Simulation summary

According to r2SCAN meta-GGA, an O atom (neighbours Ga at 1.81 Å (which has 4 O), In at 2.11 Å (6 O), In at 2.15 Å (5 O)) in amorphous mixed oxide of indium, gallium and zinc in the atomic proportions 2:3:1 (pristine, quenched model 8) (remark: not checked against measurements; a learned potential made the glass) has an initial-state ΔBE(O 1s) vs. the O mean in the defect-free film of 0.20 eV.